First-principles data

vacancy on the Ga site near the interface of Si3N4 on both polar surfaces of Al0.25Ga0.75N, 3.9 Å into the Al0.25Ga0.75N from interface 2, the N face, (000-1), of Al0.25Ga0.75N against Si3N4, at a site bonded to 4 N
functional: TASK
remark: one site in one model; shallow levels aren't counted; a nearby site is lower; a lower state of another sort isn't counted; the defect moves or rebonds away from this site
stable charge state q at E_F = E_V (Al0.25Ga0.75N): 3 e
thermodynamically stable charge state at E_F = E_CBM in Al0.25Ga0.75N: -3 e

N vacancy near the SiO2/polar-Al0.25Ga0.75N interfaces, 3.2 Å into the Al0.25Ga0.75N from interface 2, the N face, (000-1), of Al0.25Ga0.75N against SiO2, at a site bonded to 2 Al + 2 Ga
functional: TASK
remark: one site in one model; shallow levels aren't counted; includes a wider rearrangement of the stack
stable charge state q at E_F = E_V (Al0.25Ga0.75N): 3 e
thermodynamically stable charge state at E_F = E_CBM in Al0.25Ga0.75N: -1 e